## adsorbate-free Ir (111) facet, surface Ir atom (bonded to 9 Ir, and to 2 N of the adsorbate; 0.3 Å above the adsorbate-free surface's top heavy atom) beside the adsorbed product of the step N2H4 → NH2* + NH2* (N2H4 dissociates at its N-N bond), coverage 0.98 × 10¹⁴ cm⁻²
r²SCAN+rVV10 results
remark: the product may have lower forms
shortest Ir–Ir bond length: 2.70 angstrom
upper end of the Ir–Ir bond-length range: 2.97 angstrom
Ir(surface)-N(adsorbate) bond distance: 2.10 angstrom

## nitrogen incorporated in place of oxygen in the amorphous InGaZnO4 network, at the oxygen site whose three bonds to indium measured 2.05, 2.06 and 2.12 Å before defect formation
HISS results
remark: a learned potential made the glass; not checked against measurements, and a related check on crystals missed; a single hole may be bound too weakly; one site in one model; includes a lasting rearrangement of the glass
(+/0) defect level below the bottom of the conduction band: 1.64 eV
(+/0) defect level above the top of the valence band: 1.65 eV

## amorphous In-Zn oxide (In:Zn = 1:1), Zn atom (neighbours O at 1.91, 1.96, 1.97 and 2.04 Å; nearest metal In at 2.91 Å; 3.96 Å from the defect) at interstitial H (charge +1; as a hydroxyl; nearest metals In at 2.3 Å, Zn at 2.5 Å, In at 2.6 Å, In at 2.6 Å and In at 2.9 Å)
r²SCAN ΔSCF results
remark: not checked against measurements; a learned potential made the glass; without the cell's charged background, about 0.2 eV higher per unit of positive charge
Zn 2p XPS binding energy shift vs. the mean over Zn atoms in the defect-free film: 0.08 eV

## LaMgCu2 (P63/mmc), r2SCAN structure
r²SCAN + Boltzmann transport with a constant mean free path results
remark: this method missed its lab check; so anisotropic that a polycrystal's value can lie far from the mean
initial slope dρ_H/dB of the ordinary Hall resistivity for B ∥ a at 295 K (negative if electron-like): 2.33 ×10⁻¹⁰ m³/C
weak-field ordinary Hall constant at 295 K for a c-axis field (positive if hole-like): 0.474 ×10⁻¹⁰ m³/C
directional mean of the ordinary Hall coefficient for ω_cτ ≪ 1 at 295 K (R_H < 0 for electrons): 1.71 ×10⁻¹⁰ m³/C

## (110) facet of CoAl, Al/Co-terminated, with adsorbed NH, slab area 0.91 × 10⁻¹⁴ cm² per cell
rev-vdW-DF2 results
work function Φ at 1.1 nm⁻²: 4.75 eV
mean Bader partial charge summed over each adsorbate, at 1.1 adsorbates per square nanometer: -1.06 e
work function Φ at 4.4 nm⁻²: 4.04 eV
mean Bader partial charge summed over each adsorbate, at 4.4 adsorbates per square nanometer: -1.07 e
work function Φ at 6.6 nm⁻²: 3.53 eV
mean Bader partial charge summed over each adsorbate, at 6.6 adsorbates per square nanometer: -1.16 e

## RhAl (Pm-3m, no. 221), randomly distributed Al_Rh substitutional defects, defect-to-lattice-site ratio 6.1:100, corresponding to 12% of the rhodium positions
GGA-PBEsol results
typical d_NN(Rh–Rh): 2.97 angstrom
typical nearest-neighbor distance from Rh to Al: 2.54 angstrom
typical d_NN(Al–Al): 2.68 angstrom

## tricarbonyl(2,3-dimethylbutadiene)ruthenium adsorbed on bare TiN(100), adsorbed as the whole molecule, 0.86 per square nanometre
rev-vdW-DF2 results
shortest bond from adsorbate O to surface Ti: 2.16 angstrom

## CoSi (P213), free-standing 0.66 nm thick (100) film, 12 atomic layers, both faces Co/Si-terminated and cut 0.87 Å above the next Co/Si layer, with 5.2 F atoms/nm² adsorbed in an ordered layer on the top face
r2SCAN meta-GGA results
remark: magnetic here, unlike the bulk, perhaps spuriously
perpendicular offset Δz of F above the highest-lying atom of the film: 1.59 angstrom
minimum distance between adsorbed F and its nearest Si neighbor: 1.63 angstrom

## 4H-SiC (P63mc), As on Si's site next to a vacancy of Si, 4H polytype, charge -2, spin 1/2, on the quasi-cubic site of Si and the quasi-cubic site of Si, about C1 symmetry, nucleus: Si with 4 C at 1.83 to 1.90 Å, 1.83 Å from the atom with the most spin
HSE06 hybrid DFT results
remark: the isotropic part lacks core polarization
²⁹Si isotropic hyperfine coupling constant: 34.0 MHz
anisotropic ²⁹Si hyperfine constant b (A∥ = a + 2b): 0.84 MHz

## N dopant at the O site of amorphous Ga-Zn-O with cation ratio Ga:Zn = 5:1, O site with O–Ga bonds of 1.87, 1.93 and 1.95 Å before defect formation, ε_F at the CBM, μ = ½E(N2) and ½E(O2)
DD-PBE0 results
remark: a learned potential made the glass; not checked against measurements, and a related check on crystals missed; a single hole may be bound too weakly; one site in one model
formation energy at charge 0: 4.72 eV

## single gas-phase pair of neutral C and Sc atoms, most stable electronic state found, E = 0 for the dissociated atoms
scalar-relativistic ωB97M-V results
remark: not checked against measurements
interaction energy at a separation of 0.1 Å: 9324.2 eV
interaction energy at a separation of 0.125 Å: 6553.5 eV
interaction energy at a separation of 0.15 Å: 4842.5 eV
interaction energy at a separation of 0.2 Å: 2872.3 eV
interaction energy at a separation of 0.25 Å: 1811.4 eV
interaction energy at a separation of 0.3 Å: 1198.1 eV

## SiMe3(NMe2) adsorbed on fluorinated monoclinic HfO2(001), with 7.6 bridging F per nm², coverage 0.95 per nm², intact
r²SCAN+rVV10 results
remark: one of several forms of this termination; the surface is metastable, as it has a lower form
net Bader charge of the adsorbate: 0.13 e
vacuum level shift ΔE_vac due to adsorption: -0.97 eV

## non-polar orthorhombic (Pbcn) HfO2 with Ba on 3.12% of the cation sites and compensating vacancies on 1.56% of the O sites, clamped to the polar phase's (001) plane at -2% biaxial strain, in its own lowest orientation, one quasi-random Hf31BaO63 cell
GGA-PBEsol results
remark: not checked against measurements
computed E_gap (counting any defect levels): 4.02 eV

## N on O's site in amorphous Ga2O3, charge +1, as N bonded to an O, with O bonded to Ga at 1.84 Å, Ga at 1.92 Å, and N bonded to Ga at 1.90 Å, Ga at 1.91 Å
r2SCAN meta-GGA results
remark: a learned potential made the glass
length of the O–N bond: 1.534 angstrom
highest harmonic vibrational frequency of the defect atoms (host fixed): 797 cm-1
Bader charge of that O: -0.95 e
Bader charge of that N: -0.88 e

## HfO2 in the polar orthorhombic phase (space group Pca2_1, No. 29) with uncompensated V_O on 1.56% of O sites, (111) thin film biaxially strained by -2%, Hf32O63 simulation cell, single-domain state, x_1 along the long axis, x_3 along P measured from fluorite
DFT-LDA results
remark: not checked against measurements
piezoelectric coefficient e33: -2.03 C m⁻²
piezoelectric coefficient e31: -0.98 C m⁻²
piezoelectric coefficient e32: -1.47 C m⁻²
piezoelectric coefficient e15: -0.07 C m⁻²
piezoelectric coefficient e24: 0.76 C m⁻²

## elementary step RuF5* + Zn* → RuF4* + ZnF* on Ru(0001)
rev-vdW-DF2 results
remark: this method puts whole depositions too far uphill
reaction energy E_rxn, non-interacting separate adsorbates: -0.47 eV

## oxygen vacancy in amorphous In2O3, mean over sites, Fermi level at the conduction band minimum, against ½O2
DD-PBE0 results
remark: a learned potential made the glass; not checked against measurements
formation energy at charge +2: 2.44 eV

## gas-phase reaction SnH2(NHMe2) → SnH2 + HNMe2
a collision-limit estimate on PBE0-D3(BJ) results
remark: not checked against measurements
log10 of an upper bound on the high-pressure rate constant in s⁻¹ at 200 °C: 5.9
log10 of an upper bound on the high-pressure rate constant in s⁻¹ at 300 °C: 7.9
log10 of an upper bound on the high-pressure rate constant in s⁻¹ at 400 °C: 9.3

## Sn-substituted perovskite BaTiO3 (5 Sn on Ti sites per 8 formula units), one quasi-random cell, stress-free, space group Amm2, pseudocubic axes a ≤ b ≤ c
r²SCAN+rVV10 results
remark: not checked against measurements; includes local shifts around the defects
mean polar displacement Δ_Ti along a: 0.000 angstrom
mean polar displacement Δ_Ti along b: 0.094 angstrom
average Ti polar off-centering along c: 0.094 angstrom
P_ion (formal charges): 7.7 μC cm⁻²

## LaCoGe3 (I4mm, no. 107), at the r2SCAN equilibrium geometry
r2SCAN meta-GGA results
average Fermi velocity: 5.24 ×10⁵ m/s

## tungstenite (WS2) (P63/mmc, no. 194), Zr_W defect
r²SCAN+rVV10 with HSE06 band edges results
E_ZPL (hole capture, initial charge -2): 0.81 eV
lattice relaxation energy for hole capture by the -2 charge state: 0.01 eV
emission linewidth at 300 K for hole capture by the -2 charge state: 0.05 eV

## Re (P63/mmc, no. 194), vacancy-mediated nickel diffusion, replacing rhenium, with a rhenium-site vacancy as its partner
RPBE on r²SCAN geometries results
remark: not checked against measurements
barrier to migration parallel to the (001) plane: 1.79 eV
upper limit on the migration energy for diffusion in all three dimensions: 1.82 eV
maximum saddle-point energy of the dopant-moving jumps, with the lowest dopant–vacancy pair as zero: 1.77 eV
solute–vacancy binding energy (positive = attractive): 0.08 eV

## C15 LuRh2, at the r2SCAN equilibrium geometry
r²SCAN + Boltzmann transport with a constant relaxation time results
remark: this method missed its lab check on Hall coefficients for a constant mean free path
weak-field ordinary Hall coefficient at 295 K: 0.486 ×10⁻¹⁰ m³/C

## monoclinic (P21/c) ZrO2 with Sr on 3.12% of the cation sites and compensating vacancies on 1.56% of the O sites, clamped to the polar phase's (001) plane at -2% biaxial strain, in its own lowest orientation, one quasi-random Zr31SrO63 cell
r²SCAN+rVV10 results
effective coordination number of strontium: 5.5
mean interatomic distance from Sr to its bonded neighbors: 2.389 angstrom
effective coordination number of zirconium: 6.5
mean interatomic distance from Zr to its bonded neighbors: 2.121 angstrom
effective coordination number of oxygen: 3.3
mean interatomic distance from O to its bonded neighbors: 2.122 angstrom

## SiH3(NEt2) adsorbed on bare CoSi2(111), ending in a Si-Co-Si trilayer, adsorbed as the whole molecule, 0.91 per square nanometre
r²SCAN+rVV10 results
remark: at best metastable, as a reacted form is lower in r2SCAN+rVV10
net Bader charge of the adsorbate: -0.06 e
ΔΦ_ads: -1.38 eV

## MgAl2O4 spinel (Fd-3m), interstitial Cl
r2SCAN meta-GGA results
remark: the spin is unsure; a lower state may be missing
number of unpaired spins in charge state +2: 1
number of unpaired spins in charge state +1: 0.0
Cl local moment for q = +2 (PAW sphere): 0.24 μ_B

## amorphous phase of In-Ga-Zn-O with 5:1:3 cation stoichiometry, O atom (bonded to 3 In and 1 Zn; 3.14 Å from the defect) at interstitial H (charge -1; as H on metal; nearest metals In at 1.8 Å, In at 2.3 Å, In at 2.4 Å, Zn at 2.7 Å and In at 3.4 Å)
r2SCAN meta-GGA results
remark: such values missed their lab check; a learned potential made the glass; usually not the lowest form at this charge; includes a lasting rearrangement of the glass
electric quadrupole coupling constant C_Q of the O-17 nucleus: 1.37 MHz
asymmetry parameter of the nuclear quadrupole interaction: 0.60

## the aqueous cleavage of the Si-Si bond of SiF2-Si on an edge of a ten-atom cage cut from silicon and capped with H, as on a (100) face (a cluster model of silicon) by OH⁻, 3 further explicit waters, etchant at 1 mol/L, associative path
LC-ωPBE-D3(BJ)/SMD//B3LYP-D4 results
remark: this method missed its lab check
ΔG(separated reactants → reactant complex) at 25 °C: 37.3 kJ mol⁻¹
relative free energy ΔG of the adduct IM1 at 25 °C (separated reactants taken as zero): -47.7 kJ mol⁻¹
Gibbs energy of the 2nd intermediate with respect to the infinitely separated reactants at 25 °C (bond ruptured, new group attached to the centre): -15.2 kJ mol⁻¹
G(TS3, H transfer) − G(isolated reactants) at 25 °C: -12.6 kJ mol⁻¹
free energy of the product complex with respect to the isolated reactants at 25 °C: -133.4 kJ mol⁻¹

## GaN, Mo_i defect, total magnetic moment 0 μB for q = +4 and 1 μB for q = +3, metastable configuration at q = +3
DD-r²SCAN + one-dimensional multiphonon theory with HSE06 coupling results
remark: a lower electronic state was found; the repulsion is overstated; such values missed their lab check badly, and real capture can be far faster
direct non-radiative multiphonon capture cross-section for holes at 300 K, defect initially in charge state +3: 2.5e-21 cm²

## bare (110) face of molybdenum, Mo(CO)6 adsorbed on a full inhibitor layer of 1-hexyne (bound by BuCCH → C6H9* + ½ H2; 5.9 per nm²), lateral cell area 1.54 nm², under 10 Pa of gas
transition-state theory on optB88-vdW//r²SCAN+rVV10 results
remark: not checked against measurements; with estimated vibrations
lg θ_eq for molecular adsorption at 250 °C, with no reactions considered: -9.0

## a-Al2O3 surface, F surface density 7.2 nm⁻², reaction Al* + 3 F* + 3 Ga(NMe2)3(g) → Al vacancy + Al(NMe2)3(g) + 3 GaF(NMe2)2(g) at a top Al atom (originally bonded to 2 O and 2 F), periodic surface cell, 1.11 nm² in area
r²SCAN+rVV10 results
remark: this method missed its lab check on which materials etch; one patch of a glass that a learned potential made; the surface is metastable, as it has a lower form
overall reaction energy per atom removed: 4.29 eV

## the gas-phase reaction LaCp3 → LaCp2 + Cp
a collision-limit estimate on CCSD(T)//PBE0-D3(BJ) results
remark: not checked against measurements; a large T1 diagnostic
log10 of an upper bound on the high-pressure rate constant in s⁻¹ at 200 °C: -27.1
log10 of an upper bound on the high-pressure rate constant in s⁻¹ at 300 °C: -18.8
log10 of an upper bound on the high-pressure rate constant in s⁻¹ at 400 °C: -13.0